Computed values

## Ru2IrCuAl2 (space group P4/mmm, no. 123)
DFT-HSE06 results
calculated band gap: 0.00 eV

## LiNbIrAl (space group F-43m), (110) surface, 8.6 Å film
DFT-PBEsol results
calculated band gap: 0.00 eV